Mg₅HgO₆ (space group P6̄m2) was studied in PBE0-1/3, where its Im(ñ) at 589 nm equals 0.000, its refractive index n (λ = 193 nm) equals 1.753 and its Im(ñ) at 193 nm equals 0.196.